{"formula": "CH₃CH₂OH(ads) → CH₃CHOH(ads) + H(ads) on Rh(111) at a Cl precoverage of 6.0 nm⁻²", "case": "in-plane cell area 1.01 nm²", "xc": "RPBE//rev-vdW-DF2", "remark": "not checked against measurements", "reaction energy (each species adsorbed separately) [eV]": 0.70}
{"formula": "pair of neutral Cr and Y atoms in vacuum", "case": "state: lowest found, energy reference: free atoms", "xc": "scalar-relativistic LDA", "remark": "not checked against measurements", "interaction energy (1.2 Å apart) [eV]": 38.37, "interaction energy (1.3 Å apart) [eV]": 22.26, "interaction energy (1.4 Å apart) [eV]": 12.22, "interaction energy (1.5 Å apart) [eV]": 6.118, "interaction energy (1.6 Å apart) [eV]": 2.302, "interaction energy (1.8 Å apart) [eV]": -1.136}
{"formula": "NiAl (CsCl structure) Σ3 (111)[11̄0] STGB containing S substituted for Al", "case": "segregant areal density 3.52 nm^-2", "xc": "LAK + Landauer transport", "remark": "the same calculation in r2SCAN missed its lab check on pure metals' clean boundaries; may not be converged", "specific resistance added to the clean boundary's [fΩ m²]": 0.464, "specific resistance [fΩ m²]": 1.18, "mean electron reflection probability [%]": 56.0, "Landauer conductance per area [×10¹⁵ S/m²]": 0.4741}
{"formula": "InGaZnO₄ in a low-density amorphous state at 4.75 g/cm³", "case": "Ga atom (neighbours O at 1.73, 1.79 and 1.81 Å; nearest metal Ga at 2.96 Å; 2.45 Å from the defect) at an O vacancy (charge +2; the missing O was bonded to 1 In and 1 Ga; nearest metals In at 2.4 Å, Ga at 2.5 Å, In at 3.0 Å, Ga at 3.3 Å and Zn at 3.3 Å)", "xc": "LAK on r2SCAN geometries", "remark": "such values missed their lab check; a learned potential made the glass; includes a lasting rearrangement of the glass", "quadrupole coupling C_Q of ⁷¹Ga [MHz]": 60.1, "field-gradient asymmetry η": 0.40}
{"formula": "orthorhombic TaPd₂", "sg": "Immm", "xc": "r2SCAN + SOC", "remark": "not checked against measurements", "ballistic conductance per area (across the (111) plane) [×10¹⁵ S/m²]": 0.873, "ballistic conductance per area (mean over all planes) [×10¹⁵ S/m²]": 0.772}
{"formula": "reaction of adsorbed cyclo[CCH(O)CHCHCH] with adsorbed O to adsorbed cyclo[CCCH(O)CHCH] and OH on Ru(101̄5)", "xc": "optB88-vdW//rev-vdW-DF2", "remark": "not checked against measurements", "reaction energy (each species adsorbed separately) [eV]": 0.30}
{"formula": "gas-phase reaction InCl(OH)2 → In(OH)2 + Cl", "xc": "PBE0-D3(BJ)", "remark": "not checked against measurements", "bond dissociation enthalpy at 298 K [kJ/mol]": 361.8, "reaction entropy at 298 K and 1 bar [J/(mol K)]": 130}
{"formula": "gas-phase reaction HfH4 + H2S → HfH3(SH) + H2", "xc": "CCSD(T)//PBE0-D3(BJ)", "remark": "not checked against measurements", "reaction enthalpy at 298 K [kJ/mol]": -146.8}
{"formula": "gaseous TaS2⁺", "case": "singlet, cation of: tantalum disulfide", "xc": "ωB97X-D3(BJ)", "Hirshfeld charge on the Ta atom [e]": 1.06, "Hirshfeld charge on each S atom [e]": -0.03}
{"formula": "bare AlN(10-10)", "case": "C atom (in C2H5O; bonded to 3 H and C) of reacted EtOH (split into C2H5O (on Al) and H (on N)), coverage 1.08 per nm²", "xc": "HSE06 ΔSCF on r2SCAN+rVV10 geometries", "remark": "not checked against measurements; other products may be lower", "core-level C 1s binding-energy shift (relative to C bonded to 3 H and C in gaseous EtOH) [eV]": -1.00}
{"formula": "dissociative attachment process e + IrO₂F₂ → O⁻ + IrOF₂ in the gas phase", "xc": "r2SCAN-D4//ωB97X-D3(BJ)", "remark": "not checked against measurements", "thermochemical threshold energy at 0 K [eV]": 2.24}
{"formula": "CH₃CCHC(C)O* dissociation to CH₃CCHCC* + O* at the (321) surface of molybdenum", "xc": "harmonic transition-state theory on r2SCAN+rVV10//rev-vdW-DF2", "remark": "the same calculation in rev-vdW-DF2 missed its lab check on barriers", "log10 of the forward rate constant in s⁻¹ (200 °C)": 6.5, "log10 of the forward rate constant in s⁻¹ (300 °C)": 7.6, "log10 of the forward rate constant in s⁻¹ (400 °C)": 8.5, "log10 of the backward rate constant in s⁻¹ (300 °C, per site at unit coverages)": -7.5}
{"formula": "gas-phase reaction NiBr2 + H2 → NiHBr + HBr", "xc": "PBE0-D3(BJ)", "magnitude of the transition state's imaginary frequency [cm-1]": 392, "H-H distance in the transition state (breaking bond) [Å]": 1.850, "Ni-Br distance in the transition state (breaking bond) [Å]": 2.637, "Br-H distance in the transition state (forming bond) [Å]": 1.452, "Ni-H distance in the transition state (forming bond) [Å]": 1.536}
{"formula": "rhombohedral SrCu₄As₂", "sg": "R3̄m", "case": "crystal structure from r2SCAN", "xc": "r2SCAN + SOC + Boltzmann transport with a constant mean free path", "remark": "the same calculation in r2SCAN missed its lab check", "apparent carrier density from the size of the mean Hall coefficient at 295 K [×10²² cm⁻³]": 1.12, "Hall mobility at 295 K per nm of mean free path [cm²/(V s)]": 1.73}
{"formula": "short-circuited Mo(110)/Pca2_1-Hf₀.₅Zr₀.₅O₂(001)/Mo(110) heterostructure", "case": "8 cation planes thick, ordered alloy, bcc Mo strained to fit the film, abrupt single-domain model, polarization counted from cubic fluorite, with Nb in place of all the outermost cations and 1/2 O added for each outermost cation at its top interface, polarized away from the top interface, planes counted from the interface that the polarization points away from", "xc": "r2SCAN+rVV10", "remark": "not checked against measurements", "mean cation Bader charge in cation plane 7 [e]": 2.66, "mean cation Bader charge in cation plane 8 [e]": 2.28}
{"formula": "amorphous phase of In-Ga-Zn-O with 1:2:1 cation stoichiometry", "case": "Zn atom (neighbours O at 1.94, 1.97, 2.00, 2.17 and 2.35 Å; nearest metal Zn at 2.89 Å; 2.35 Å from the defect) at interstitial H (charge 0; as unbonded H; nearest metals Zn at 2.3 Å, Ga at 2.5 Å, Zn at 2.7 Å, Ga at 2.7 Å and In at 2.7 Å)", "xc": "HSE06 on r2SCAN geometries", "remark": "a learned potential made the glass; the isotropic part lacks core polarization; this form is never the stable one in HSE06", "isotropic ⁶⁷Zn hyperfine coupling [MHz]": -17.8, "principal ⁶⁷Zn hyperfine value (smallest in size) [MHz]": -17.1, "principal ⁶⁷Zn hyperfine value (middle in size) [MHz]": -17.7, "principal ⁶⁷Zn hyperfine value (largest in size) [MHz]": -18.6}
{"formula": "HfO₂(001) in the monoclinic phase, hydroxylated with 7.6 bridge-site OH per nm²", "case": "etch step *Hf + *OH + HF(g) + H2O(g) → *Hf-F + H2O(g) + H2O(g) (HF turning OH into H2O, with H2O as the proton's relay), surface area of 1.06 nm² per cell", "xc": "transition-state theory on r2SCAN+rVV10", "remark": "not checked against measurements; a lower path may exist; the barrier may be largely the molecule's release from another site; the products lie above the transition state", "log10 of the rate constant of crossing the barrier in s⁻¹ (from the adsorbed state, 25 °C)": 10.8, "log10 of the rate constant of crossing the barrier in s⁻¹ (from the adsorbed state, 250 °C)": 11.9}
{"formula": "c-Si", "case": "(Au(Si)–N(Si)) defect complex, charge 0, spin 1, about C3v symmetry, nucleus: Si with 4 Si at 2.36 Å, 5.9 Å from the atom with the most spin, mean of 3 alike", "xc": "r2SCAN on HSE06 geometries", "remark": "the ground state is unsure; the isotropic part lacks core polarization", "isotropic ²⁹Si hyperfine coupling a [MHz]": -7.10, "axial ²⁹Si hyperfine coupling b (A∥ = a + 2b) [MHz]": -1.42}
{"formula": "single Sb atom on freestanding pristine monolayer 1T-TiS₂", "case": "where the atom settles on the sheet", "xc": "r2SCAN+rVV10", "remark": "the spin state depends on the k-mesh", "Hirshfeld moment of Sb [μB]": 0.02, "net spin moment [μB]": 2.03}
{"formula": "orthorhombic Cu₅As₂", "sg": "Ibam", "case": "r2SCAN-relaxed structure, c < a < b", "xc": "GGA-PBEsol", "ballistic conductance per area (across the (001) plane) [×10¹⁵ S/m²]": 0.544, "ballistic conductance per area (across the (100) plane) [×10¹⁵ S/m²]": 0.598, "ballistic conductance per area (across the (010) plane) [×10¹⁵ S/m²]": 0.578, "ballistic conductance per area (across the (110) plane) [×10¹⁵ S/m²]": 0.589, "ballistic conductance per area (across the (101) plane) [×10¹⁵ S/m²]": 0.570, "ballistic conductance per area (across the (011) plane) [×10¹⁵ S/m²]": 0.537}
{"formula": "bare Cu(111)", "case": "reaction RuO4 → RuO4* (between the inhibitors) at a full inhibitor layer of butanoic acid (bound by nPrCOOH → C4H7O2* + ½ H2; 6.1 per nm²), 1.48 nm² cell", "xc": "optB88-vdW//r2SCAN+rVV10", "remark": "not checked against measurements; the inhibitors move aside, over an unknown barrier; the top may be a constrained point on the way into the layer", "transition-state energy (relative to the separated reactants) [eV]": 1.07}
{"formula": "amorphous In-Zn oxide (In:Zn = 2:1)", "case": "Zn atom (bonded to 3 O; to 4 O without the defect; 2.56 Å from the defect) at an O vacancy holding one H (charge +1; as H on metal; the missing O was bonded to 2 In and 2 Zn; nearest metals In at 2.1 Å, Zn at 2.2 Å, Zn at 2.6 Å, In at 2.6 Å and Zn at 3.3 Å)", "xc": "r²SCAN", "remark": "such values missed their lab check; a learned potential made the glass", "quadrupole coupling C_Q of ⁶⁷Zn [MHz]": 53.7, "field-gradient asymmetry η": 0.30}
{"formula": "one Ni atom on a substrate-free 1T-PtSe₂ single layer with an isolated Se vacancy in the upper atomic plane of Se", "case": "at the transition state for crossing the sheet", "xc": "r2SCAN+rVV10", "height above the sheet's mid-plane [Å]": 0.30, "Bader charge of Ni [e]": 0.36, "Hirshfeld moment of Ni [μB]": 0.28, "net spin moment [μB]": 0, "shortest Ni-Pt distance [Å]": 2.31, "deformation energy of the sheet [eV]": 0.53}
{"formula": "a-SiN:H ([H] = 20 at.%, cell composition Si₄₄N₆₂H₂₆)", "case": "reaction Si-H + CH3OH → Si-OCH3 + H2 of one molecule with one Si-H bond, minimum from a search over such bonds", "xc": "PBE0-D3(BJ) on r2SCAN+rVV10 geometries", "remark": "the same calculation in r2SCAN+rVV10 missed its lab check on reaction energies; the glass is a bond-switching model", "reaction energy (from the free gas and the empty glass, with the by-product removed to the gas, negative if favourable) [eV]": -1.44}